Simulation summary

Compound, Symmetry, System, Method, Remark, Principal ¹⁷O hyperfine value (smallest in size) [MHz], Principal ¹⁷O hyperfine value (middle in size) [MHz], Principal ¹⁷O hyperfine value (largest in size) [MHz], Core-polarization part of the isotropic ¹⁷O hyperfine coupling [MHz]
corundum (Al2O3), -, "O vacancy defect, charge -1, spin 1/2, about C1 symmetry, nucleus: O with 4 Al at 1.81 to 2.02 Å, 4.29 Å from the atom with the most spin", HSE06, this charge is never the stable one, -73.1, -73.3, -93.5, 4.04
orthorhombic HfO2 (hafnium oxide), "Pca21, No. 29", "F substitutional on O, charge 0, spin 1/2, on the O site with 3 Hf at a mean 2.10 Å, about C1 symmetry, nucleus: O with 4 Hf at 2.12 to 2.21 Å, 2.14 Å from the atom with the most spin", HSE06, this charge is never the stable one; the electron may be partly the host's own, -1.92, -2.79, -24.3, 4.59
monoclinic InGaZnO4 (indium gallium zinc oxide), "P2/m, No. 10", "H at an interstitial site next to F at an interstitial site, Ga and Zn ordered in rows, charge +1, spin 1/2, about C1 symmetry, nucleus: O with 2 Ga at 1.81 to 2.07 Å and 1 Zn at 2.02 Å, 2.25 Å from the atom with the most spin", HSE06, "a lower, rearranged state exists", 18.2, 18.4, -164, 52.4
zincite (ZnO), -, "Zn vacancy defect next to a F substitutional on O, charge 0, spin 1/2, about C1 symmetry, nucleus: O with 4 Zn at 1.95 to 1.99 Å, 3.01 Å from the atom with the most spin", HSE06, -, 1.79, 1.84, -16.1, 5.00
alpha-quartz SiO2, "P3221, No. 154", "C substitutional on O, charge -1, spin 1/2, about C1 symmetry, nucleus: O with 2 Si at 1.60 to 1.65 Å, 2.81 Å from the atom with the most spin", HSE06, -, -3.38, -3.58, -17.9, 3.66
rutile (TiO2), -, "Ga substitutional on Ti, charge 0, spin 1/2, about C1 symmetry, nucleus: O with 3 Ti at 1.92 to 2.04 Å, 2.74 Å from the atom with the most spin, mean of 2 alike", HSE06, -, 0.28, 0.37, -10.4, 2.87
rutile SnO2, P42/mnm, "N on O's site, charge 0, spin 1/2, about C2v symmetry, nucleus: O with 3 Sn at 2.04 to 2.08 Å, 2.66 Å from the atom with the most spin", HSE06, -, 3.45, 6.51, 7.31, 0.13
m-ZrO2, -, "Cu substitutional on Zr, charge -2, spin 1/2, about C1 symmetry, nucleus: O with 1 Cu at 1.96 Å and 3 Zr at 2.13 to 2.25 Å, 1.96 Å from the atom with the most spin", HSE06, -, -25.0, -25.1, -50.6, 6.13
rock-salt MgO, -, "oxygen–magnesium divacancy, charge -1, spin 1/2, about C4v symmetry, nucleus: O with 5 Mg at 1.99 to 2.06 Å, 4.81 Å from the atom with the most spin, mean of 4 alike", HSE06, -, -6.42, -6.42, -11.3, 1.08
monoclinic HfZrO4 (hafnium zirconium oxide), "Pc, No. 7", "Ti substitutional on Hf, polar orthorhombic phase, Hf and Zr in alternate (001) planes, charge +1, spin 1/2, about C1 symmetry, nucleus: O with 2 Hf at 2.06 to 2.12 Å and 1 Zr at 2.18 Å, 2.72 Å from the atom with the most spin", HSE06, "a lower, rearranged state exists", 0.17, 0.37, -19.0, 5.33
quartz-type GeO2, -, "N substitutional on O, charge 0, spin 1/2, about C1 symmetry, nucleus: O with 2 Ge at 1.74 to 1.75 Å, 2.98 Å from the atom with the most spin", HSE06, -, 2.93, 3.01, -6.90, 2.56
monoclinic Ga2O3, -, "F substitutional on O next to a C substitutional on O, charge 0, spin 1/2, on the O site with 3 Ga at a mean 1.91 Å and the O site with 3 Ga at a mean 1.87 Å, about C1 symmetry, nucleus: O with 3 Ga at 1.80 to 1.98 Å, 2.89 Å from the atom with the most spin", HSE06, this charge is never the stable one, -14.8, -14.8, -30.6, 4.02